Simulation summary

According to HSE06 on r2SCAN geometries, an O atom (bonded to 3 In and 1 Zn; 3.10 Å from the defect) at an O vacancy holding one H (charge -1; as H on metal; the missing O was bonded to 4 In; nearest metals In at 1.9 Å, In at 2.2 Å, In at 2.3 Å, In at 2.7 Å and Zn at 2.9 Å) in non-crystalline In-Zn oxide of metal composition In:Zn = 1:2 (remark: such values missed their lab check; a learned potential made the glass; it may ionize in a larger cell; metals trap two of the electrons, and in HSE06 such forms are almost never as stable as charge +1) has a ¹⁷O quadrupole coupling constant (C_Q) of -2.13 MHz. At the r²SCAN level, a Zn atom (bonded to 4 O; 2.90 Å from the defect) at interstitial H (charge +1; as a hydroxyl; nearest metals Zn at 2.4 Å, In at 2.7 Å, Zn at 2.9 Å, Ga at 3.0 Å and Zn at 3.0 Å) in a-InGaZnO4 (cooling rate 3 K/ps) (remark: not checked against measurements; a learned potential made the glass; includes a lasting rearrangement of the glass; without the cell's charged background, about 0.2 eV higher per unit of positive charge; with the core hole its sign may differ) shows an initial-state chemical shift of the Zn 1s binding energy from its mean in the defect-free film of -0.01 eV and a Zn 1s BE shift (initial state only, same atom, defective minus pristine) of 0.26 eV.